Computed values

The etch step (*NH)SiF(CH3)2 + H2O(g) → *NH2 + SiF(CH3)2(OH)(g) (H2O breaking the last Si-N back bond) on α-cristobalite SiO₂(101) at a single-silanol coverage of 4.9 groups/nm² (periodic slab with a lateral area of 1.63 nm²) was studied in transition-state theory on RPBE//r2SCAN+rVV10 (remark: r2SCAN+rVV10 missed its lab check on barriers), where its log10 of the reaction rate per free site in s⁻¹ from the gas phase at 1 Torr and 25 °C equals -15.0, its log10 of the reaction rate per free site in s⁻¹ from the gas phase at 1 Torr and 250 °C equals -7.6, its log10 of the reaction rate per free site in s⁻¹ from the gas phase at 1 Torr and 600 °C equals -3.5 and its log10 of the rate constant in s⁻¹ for passage from the adsorbed state through the TS at 25 °C equals -6.5.